Simulation summary

formula  space group  functional  remark  G_H [GPa]  polycrystalline Young's modulus (Hill) [GPa]
orthorhombic titanium zirconium sulfide (TiZr2S6)  Immm  MACE-MPA-0 (machine-learned potential)  doubtful: it relaxed to a cell whose proportions differ from the given one's by over 8%  14.69  42.08